Within PBEsol, CaCuSn intermetallic (P-62m, no. 189) is found to have a ΔHf of -0.42 eV/atom.
Within SevenNet-0 (machine-learned potential), Ru-site Ir in MgSc3Ru2 intermetallic (P4/mmm, no. 123) (1 in 8) is found to have a substitutional energy of -1.13 eV.